At the HSE06 level, SrPt2Ge (space group P63/mmc) shows a theoretical VBM–CBM gap of 0.00 eV.
According to vdW-DF2, the (010) surface of NiCu2Sn4 (space group C2/m) (6.2 Å film) has an electronic density of states near the Fermi level (within about 0.2 eV) of 0.529 states/eV per atom.